DFT results

| compound | symmetry | theory | real part of the dielectric constant at a wavelength of 633 nm | Im(ε) at 633 nm |
|---|---|---|---|---|
| TaSb | P4/nmm | r²SCAN+rVV10 | 8.0 | 24 |
| V6NiSi | Pm-3 | r2SCAN | -11 | 34 |
| Ir5CuGa6 | P2/m | r2SCAN | -1.7 | 18 |
| YCu$_2$AlSi | I4mm | r2SCAN | -0.72 | 12 |
| CuCo$_3$Pd$_2$Se$_8$ | R3m | r2SCAN | 3.8 | 18 |
| Pd2ZnIn | P4/mmm | r2SCAN | -7.5 | 3.8 |
| Ba$_2$Rh$_{12}$Si$_7$ | P$\bar{6}$ | r2SCAN | -0.69 | 23 |
| YPt$_2$Ge | Cmcm | r2SCAN | 8.3 | 18 |
| ScMg$_2$Ru | P4mm | r2SCAN | 1.6 | 15 |
| SrPdZn$_6$ | P4/mmm | r2SCAN | -22 | 13 |
| Mg$_6$Cu$_{16}$Si$_7$ | Fm$\bar{3}$m | r2SCAN | 4.8 | 29 |
| La$_8$Ga$_2$Al | C2/m | r2SCAN | -8.4 | 27 |
| MgCu2P2 | P-3m1 | r2SCAN | -6.1 | 4.2 |
| La$_2$ScPd$_4$Ga$_3$ | P$\bar{4}$m2 | r2SCAN | -3.5 | 14 |
| Y$_4$SiSe$_3$ | Cmmm | r2SCAN | 4.1 | 5.7 |
| Sc$_2$MoMn | P4mm | r2SCAN | -0.70 | 19 |
| ZrTa$_2$ | P6$_3$/mmc | r2SCAN | 1.5 | 30 |
| BaNi$_6$P$_2$ | P4/mmm | r2SCAN | -5.5 | 16 |
| Y$_5$TiAs$_6$ | C2/m | r2SCAN | 9.1 | 12 |
| Hf$_3$Ru$_2$ | P4/mmm | r2SCAN | 5.8 | 22 |
| Ag$_2$CuGeSe$_4$ | I$\bar{4}$ | r2SCAN | 5.5 | 4.4 |
| CaIr2In9 | P6/mmm | r2SCAN | -2.6 | 35 |
| Co8Zn | I4/mmm | r2SCAN | -12 | 20 |
| Ca$_2$Ag$_3$ | Cmce | r2SCAN | -12 | 7.2 |